Simulation summary

[r²SCAN+rVV10] NH3 adsorbed on the α-cristobalite SiO2 (101) surface with 2.4 OSiMe3 nm⁻² and 2.4 OH nm⁻², 0.61 intact molecules per nm² (remark: one of several forms of this termination): shortest H···N hydrogen-bond distance (surface O-H donor) = 1.63 Å, largest change in d(N–H) from the free to the adsorbed molecule = 0.004 Å